First-principles data

crystal, space group, theory, result
NaVTcS3, P-1, r2SCAN meta-GGA, hole mass along an axis tilted 10° from [101̄] 1.4 m₀; hole band mass in a direction inclined at 28° to [100] 4.4 m₀; effective mass of holes at 5° to the ac-plane normal 11 m₀
LaFeO4, I41/amd, r2SCAN+U, in-plane (ab) hole effective mass 2.9 m₀; hole mass parallel to the c-axis 0.63 m₀
monoclinic Sn₃Hg₂S₈, C2/m, r2SCAN+rVV10, b-axis hole effective mass 0.36 m₀; hole mass 6° off the ab-plane normal 1.4 m₀; hole band mass in a direction inclined at 6° to [100] 3.2 m₀
NaLiGeF6, P312, r2SCAN meta-GGA, in-plane (ab) hole effective mass 39 m₀; hole mass parallel to the c-axis 23 m₀
rhombohedral GaSiTe, R3̄m, r2SCAN+rVV10, in-plane (ab) hole effective mass 0.83 m₀; hole mass parallel to the c-axis 0.12 m₀
monoclinic GdPbLiSe₃, C2/m, r2SCAN+rVV10, mh* along a 0.34 m₀; b-axis hole effective mass 0.47 m₀; hole effective mass perpendicular to the ab plane 1.4 m₀
rhombohedral ordered CdTe₀.₈S₀.₂, R3m, r2SCAN+rVV10, in-plane (ab) hole effective mass 0.51 m₀; hole mass parallel to the c-axis 8.2 m₀
monoclinic RuAlO₄, P2₁/c, r2SCAN meta-GGA, b-axis hole effective mass 2.3 m₀; hole effective mass at 2° from the normal to the bc plane 3.4 m₀; effective mass of holes at 2° to the c-axis 3.8 m₀
triclinic C₁₆H₁₈CdN₁₂O₂S₂, P1̄, r2SCAN+rVV10, hole mass along an axis tilted 7° from [11̄1̄] 15 m₀; hole mass along an axis tilted 21° from [111] 30 m₀
orthorhombic VBaF₄, Cmcm, r2SCAN+U, hole mass parallel to the c-axis 11 m₀
K2SeO4, Pnma, r2SCAN meta-GGA, b-axis hole effective mass 5.2 m₀; mh* along a 9.1 m₀; hole mass parallel to the c-axis 12 m₀
Na3TiV3O8, C2/m, r2SCAN+U, hole band mass in a direction inclined at 5° to [100] 1.4 m₀; b-axis hole effective mass 3.6 m₀; hole mass 5° off the ab-plane normal 16 m₀
orthorhombic BeLiNaF₄, Pnma, r2SCAN meta-GGA, hole mass parallel to the c-axis 8.3 m₀; b-axis hole effective mass 14 m₀; mh* along a 27 m₀
monoclinic TiNaCl₂F₂, C2/c, r2SCAN+U, hole mass parallel to the c-axis 2.9 m₀; b-axis hole effective mass 17 m₀
triclinic SnTiCa₂Si₂O₁₀, P1̄, r2SCAN meta-GGA, hole mass along an axis tilted 6° from [110] 2.8 m₀; hole mass 5° off the ab-plane normal 4.7 m₀; hole mass along an axis tilted 3° from [11̄0] 16 m₀
tetragonal AmFr₂F₈, I4/mmm, r2SCAN meta-GGA, in-plane (ab) hole effective mass 16 m₀; hole mass parallel to the c-axis 12 m₀